Simulation summary

| Formula | System | Method | Remark | Result |
|---|---|---|---|---|
| a-HfO2 (6.7 OH/nm²) | reaction O-H* + Hf(MeCp)2Me2 → O-Hf(MeCp)Me2* + MeCpH (Hf(MeCp)2Me2 = dimethylbis(methylcyclopentadienyl)hafnium) at a full inhibitor layer of butanethiol (bound by BuSH + OH* → C4H9S* + H2O; 3.3 per nm²), less one molecule per cell,, 1.19 nm² supercell, gas pressure 10 Pa | transition-state theory on r²SCAN+rVV10 | not checked against measurements; an unconfirmed saddle; one patch of a glass that a learned potential made; with estimated vibrations | log10 of the first-order pre-exponential factor for reaction of the adsorbed species in s⁻¹ at 250 °C 11.9; log10 k_fwd (k_fwd in s⁻¹, adsorbed reactant) at 250 °C 0.1 |
| clean W(110) | reaction [CHO2]* + HfCp(NMe2)3 → NMe2* + [CHO2]Hf(C5H5)(NMe2)2* (HfCp(NMe2)3 = (cyclopentadienyl)tris(dimethylamido)hafnium) at a full inhibitor layer of HCOOH (bound by HCOOH → CHO2* + ½ H2; 7.4 per nm²), 1.48 nm² supercell, gas pressure 10 Pa | transition-state theory on r²SCAN+rVV10 | not checked against measurements; from a constrained structure, not a true saddle; with estimated vibrations | log10 of the first-order pre-exponential factor for reaction of the adsorbed species in s⁻¹ at 250 °C 13.1; log10 k_fwd (k_fwd in s⁻¹, adsorbed reactant) at 250 °C -38.7 |
| pristine (100) surface of TiN | reaction MoO2Cl2 → MoO2Cl* + Cl* at a full inhibitor layer of butyltrihydroxysilane (bound by Si(nBu)(OH)3 → SiC4H11O3* + ½ H2; 5.6 per nm²), less one molecule per cell,, 1.78 nm² supercell, gas pressure 10 Pa | transition-state theory on r²SCAN+rVV10 | not checked against measurements; from a constrained structure, not a true saddle; with estimated vibrations | log10 of the first-order pre-exponential factor for reaction of the adsorbed species in s⁻¹ at 400 °C 13.2; log10 k_fwd (k_fwd in s⁻¹, adsorbed reactant) at 400 °C 6.0 |
| amorphous Si3N4 with 4.3×10¹⁴ cm⁻² NH2 and 4.3×10¹⁴ cm⁻² NH | reaction [C2H3O2]* + HfCp(NMe2)3 → NMe2* + [C2H3O2]Hf(C5H5)(NMe2)2 (HfCp(NMe2)3 = (cyclopentadienyl)tris(dimethylamido)hafnium) at a full inhibitor layer of acetic acid (bound by AcOH + NH2* → C2H3O2* + NH3; 4.3 per nm²), 1.16 nm² supercell, gas pressure 10 Pa | transition-state theory on r²SCAN+rVV10 | not checked against measurements; a higher saddle may lie on the way; its edge-sharing tetrahedra may be unusually reactive; one patch of a glass that a learned potential made; the slab has a lower form; with estimated vibrations | log10 of the first-order pre-exponential factor for reaction of the adsorbed species in s⁻¹ at 250 °C 11.0; log10 k_fwd (k_fwd in s⁻¹, adsorbed reactant) at 250 °C -20.6 |
| hydroxylated SiO2(101) in the α-cristobalite phase with 4.9 single (Q³) silanol sites per nm² | reaction O-[C3H9Si]* + Ru(EtCp)2 → O-Ru(EtCp)* + [C3H9Si]EtCp (Ru(EtCp)2 = bis(ethylcyclopentadienyl)ruthenium) at a full inhibitor layer of (dimethylamino)trimethylsilane (bound by SiMe3(NMe2) + H* → SiC3H9* + C2H7N; 2.5 per nm²), less one molecule per cell,, 1.63 nm² supercell, gas pressure 10 Pa | transition-state theory on r²SCAN+rVV10 | not checked against measurements; a higher saddle may lie on the way; from a constrained structure, not a true saddle; with estimated vibrations | log10 of the first-order pre-exponential factor for reaction of the adsorbed species in s⁻¹ at 250 °C 11.1; log10 k_fwd (k_fwd in s⁻¹, adsorbed reactant) at 250 °C -23.8 |
| clean Cu(111) | reaction [C8H20NSi]* + HfCp(NMe2)3 → NMe2* + [C8H20NSi]Hf(C5H5)(NMe2)2* (HfCp(NMe2)3 = (cyclopentadienyl)tris(dimethylamido)hafnium) at a full inhibitor layer of butyl(dimethylamino)dimethylsilane (bound by SiMe2(nBu)(NMe2) → SiC8H20N* + ½ H2; 1.3 per nm²), less one molecule per cell,, 1.48 nm² supercell, gas pressure 10 Pa | transition-state theory on r²SCAN+rVV10 | not checked against measurements; from a constrained structure, not a true saddle; with estimated vibrations | log10 of the first-order pre-exponential factor for reaction of the adsorbed species in s⁻¹ at 250 °C 12.7; log10 k_fwd (k_fwd in s⁻¹, adsorbed reactant) at 250 °C -13.1 |
| amorphous Al2O3 with 7.2 OH per nm² | reaction O-[C5H15N2Si]* + MoO2Cl2 → O-MoOCl2(O[C5H15N2Si])* at a full inhibitor layer of tris(dimethylamino)(methyl)silane (bound by SiMe(NMe2)3 + H* → SiC5H15N2* + C2H7N; 1.8 per nm²), 1.11 nm² cell, gas at 10 Pa | transition-state theory on r²SCAN+rVV10 | not checked against measurements; one patch of a glass that a learned potential made; other bonds change too; the slab has a lower form; with estimated vibrations | log10 of the first-order pre-exponential factor for reaction of the adsorbed species in s⁻¹ at 400 °C 13.2; log10 k_fwd (k_fwd in s⁻¹, adsorbed reactant) at 400 °C 3.1 |
| clean Ru(0001) | reaction Hf(OtBu)4 → Hf(OtBu)3* + OtBu* (Hf(OtBu)4 = tetrakis(tert-butoxo)hafnium) at a full inhibitor layer of butylphosphonic acid (bound by BuPO3H2 → PC4H10O3* + ½ H2; 5.7 per nm²), 1.57 nm² supercell, gas pressure 10 Pa | transition-state theory on r²SCAN+rVV10 | not checked against measurements; a surface atom is drawn up, over an unknown barrier; from a constrained structure, not a true saddle; the reference layer relaxed to a lower form; with estimated vibrations | log10 of the first-order pre-exponential factor for reaction of the adsorbed species in s⁻¹ at 250 °C 11.8; log10 k_fwd (k_fwd in s⁻¹, adsorbed reactant) at 250 °C -59.1 |
| clean Mo(110) | reaction [C4H9S]* + Mo(MeCp)(CO)2(NO) → [C4H9S]Mo(MeCp)(CO)(NO)* + CO (Mo(MeCp)(CO)2(NO) = dicarbonyl(methylcyclopentadienyl)(nitrosyl)molybdenum) at a full inhibitor layer of butanethiol (bound by BuSH → C4H9S* + ½ H2; 5.9 per nm²), 1.54 nm² supercell, gas pressure 10 Pa | transition-state theory on r²SCAN+rVV10 | not checked against measurements; from a constrained structure, not a true saddle; with estimated vibrations | log10 of the first-order pre-exponential factor for reaction of the adsorbed species in s⁻¹ at 250 °C 9.6; log10 k_fwd (k_fwd in s⁻¹, adsorbed reactant) at 250 °C -40.6 |
| Cu2O(100) with 5.6 bridging OH per nm² (a model of copper's native oxide) | reaction Hf(NMe2)4 → Hf(NMe2)3* + NMe2* (Hf(NMe2)4 = tetrakis(dimethylamido)hafnium) at a full inhibitor layer of ethanol (bound by EtOH + OH* → C2H5O* + H2O; 5.6 per nm²), less one molecule per cell,, 1.43 nm² cell, gas at 10 Pa | transition-state theory on r²SCAN+rVV10 | not checked against measurements; an unconfirmed saddle; with estimated vibrations | log10 of the first-order pre-exponential factor for reaction of the adsorbed species in s⁻¹ at 250 °C 8.8; log10 k_fwd (k_fwd in s⁻¹, adsorbed reactant) at 250 °C -9.5 |